Simulation summary

With mBEEF, we obtain for MnRu3Sn8 (P422) a density of states N(E) averaged over approximately EF ± 0.4 eV of 0.501 states/eV per atom, a spin polarization ratio near the Fermi energy of -21.95 % and a maximum atom-resolved spin moment of 3.892 μB.
Calculations on TaRh (P4/mmm) with HSE yield a density of states N(E) averaged over approximately EF ± 0.4 eV of 0.629 states/eV per atom.
Calculations on Pt4Al3GaGe4 (P-43m) with HSE (remark: doubtful) yield a density of states N(E) averaged over approximately EF ± 0.4 eV of 0.329 states/eV per atom.
Calculations on DyPtBi (F-43m) with r²SCAN yield a density of states N(E) averaged over approximately EF ± 0.4 eV of 1.488 states/eV per atom, a spin polarization ratio near the Fermi energy of -89.21 % and a maximum atom-resolved spin moment of 4.732 μB.
Calculations on In3NAsSb (Cm) with MS1 yield a density of states N(E) averaged over approximately EF ± 0.4 eV of 0.171 states/eV per atom.
With HSE, we obtain for Ti2CoAl8 (P4/mmm) (at the lattice parameters of Zr2CoAl8) a density of states N(E) averaged over approximately EF ± 0.4 eV of 0.368 states/eV per atom.
Calculations on Ga3N2As (P3m1) with rev-vdW-DF2 yield a density of states N(E) averaged over approximately EF ± 0.4 eV of 0.143 states/eV per atom.
Calculations on Nb4Se5STe2 (P1) with rVV10 yield a density of states N(E) averaged over approximately EF ± 0.4 eV of 0.736 states/eV per atom.
Calculations on V4SiTe8 (F-43m) with PBEsol+SOC yield a density of states N(E) averaged over approximately EF ± 0.4 eV of 0.550 states/eV per atom, a maximum atom-resolved spin moment of 1.019 μB and a largest single-atom μ_orb (magnitude) of 0.002 μB.
Calculations on LuScIn4S8 (C2/m) with optB88-vdW yield a density of states N(E) averaged over approximately EF ± 0.4 eV of 0.392 states/eV per atom.
With r²SCAN, we obtain for Sr4Au (P2/m) a density of states N(E) averaged over approximately EF ± 0.4 eV of 0.961 states/eV per atom and a highest Gamma-point phonon wavenumber of the calculated cell of 118.1 cm⁻¹.
With HSE06+D3(BJ), we obtain for Sn3STe5 (R3) (remark: doubtful: it relaxed to a cell whose proportions differ from the given one's by over 8%) a density of states N(E) averaged over approximately EF ± 0.4 eV of 0.285 states/eV per atom.
With r2SCAN+SOC, we obtain for InGa5N5Sb (P3m1) a density of states N(E) averaged over approximately EF ± 0.4 eV of 0.098 states/eV per atom.
With DFT-LDA, we obtain for CGe12Si3 (P3m1) a density of states N(E) averaged over approximately EF ± 0.4 eV of 0.058 states/eV per atom.
With HSE, we obtain for Ta2NbSn3Se6 (P-62m) (remark: doubtful: the k-mesh, or the interpolation on it, may be too coarse) a density of states N(E) averaged over approximately EF ± 0.4 eV of 0.344 states/eV per atom and a mixing energy relative to TaSnSe2 and NbSnSe2 in the P-6m2 structure of -1.187 meV per atom.
Calculations on LaSnO (P4/nmm) with HSE (remark: doubtful) yield a density of states N(E) averaged over approximately EF ± 0.4 eV of 0.251 states/eV per atom.
With r2SCAN+rVV10, we obtain for InCoCu2Sn8 (I4/mmm) a density of states N(E) averaged over approximately EF ± 0.4 eV of 0.505 states/eV per atom.
Calculations on Hg7Se4Te3 (R3m) with r²SCAN (remark: doubtful) yield a density of states N(E) averaged over approximately EF ± 0.4 eV of 0.409 states/eV per atom.
With TM, we obtain for SrGaB2S6 (R-3) a density of states N(E) averaged over approximately EF ± 0.4 eV of 0.651 states/eV per atom.
Calculations on TaNbPt10 (C2/m) with r²SCAN yield a density of states N(E) averaged over approximately EF ± 0.4 eV of 0.714 states/eV per atom, a highest Gamma-point phonon wavenumber of the calculated cell of 187.3 cm⁻¹ and a mixing energy relative to NbPt5 and TaPt5 in the Cmmm structure of -0.009 meV per atom.
With DFT-LDA, we obtain for Mn2Al2SiGe (Imma) a density of states N(E) averaged over approximately EF ± 0.4 eV of 0.624 states/eV per atom, a spin polarization ratio near the Fermi energy of -38.21 % and a maximum atom-resolved spin moment of 1.794 μB.
Calculations on VCu4 (C2/m) with r²SCAN (remark: not the ground state) yield a density of states N(E) averaged over approximately EF ± 0.4 eV of 0.528 states/eV per atom, a Hill shear modulus of 54.47 GPa, a Hill-averaged Young's modulus of 145.7 GPa, a highest Gamma-point phonon wavenumber of the calculated cell of 270.6 cm⁻¹, a maximum atom-resolved spin moment of 1.871 μB and a ν_VRH of 0.337.
With SG4, we obtain for CaMgAgAu (Cm) a density of states N(E) averaged over approximately EF ± 0.4 eV of 0.455 states/eV per atom and a mixing energy relative to CaMgAu2 and CaMgAg2 in the R-3m structure of -12.93 meV per atom.
Calculations on Ti2WAl3 (P2/m) with GGA-PBEsol yield a density of states N(E) averaged over approximately EF ± 0.4 eV of 0.600 states/eV per atom and a highest Gamma-point phonon wavenumber of the calculated cell of 364.6 cm⁻¹.
With GGA-PBEsol, we obtain for SrCdCu4O6 (Pmm2) ((001)-plane biaxial strain: +3.6%) a density of states N(E) averaged over approximately EF ± 0.4 eV of 0.317 states/eV per atom, an E_strained − E_unstrained of 22.28 meV per atom and a ⟨σ∥⟩ (tension positive) of 8.265 GPa.
Calculations on TiIrGe (F-43m) with MN12-L yield a density of states N(E) averaged over approximately EF ± 0.4 eV of 1.069 states/eV per atom.
With r²SCAN, we obtain for ZnTa3B8 (P6/mmm) (at the lattice parameters of MgTa3B8) a density of states N(E) averaged over approximately EF ± 0.4 eV of 0.221 states/eV per atom.
With AM05, we obtain for MnWV4 (I-4m2) a density of states N(E) averaged over approximately EF ± 0.4 eV of 0.919 states/eV per atom, a spin polarization ratio near the Fermi energy of 38.46 % and a maximum atom-resolved spin moment of 2.472 μB.
With GGA-PBEsol, we obtain for Sc2LiGa (I4/mmm) a density of states N(E) averaged over approximately EF ± 0.4 eV of 0.837 states/eV per atom and a highest Gamma-point phonon wavenumber of the calculated cell of 369.8 cm⁻¹.
With GGA-PBEsol, we obtain for Ba3Mn2S6 (I4/mmm) a density of states N(E) averaged over approximately EF ± 0.4 eV of 0.314 states/eV per atom, a spin polarization ratio near the Fermi energy of 67.82 % and a maximum atom-resolved spin moment of 3.399 μB.
With HSE, we obtain for Cd2Cu5O7 (R3m) a density of states N(E) averaged over approximately EF ± 0.4 eV of 0.566 states/eV per atom.
With r²SCAN, we obtain for dizirconium carbide (Fd-3m) (at the lattice parameters of Ti2C) a density of states N(E) averaged over approximately EF ± 0.4 eV of 0.525 states/eV per atom.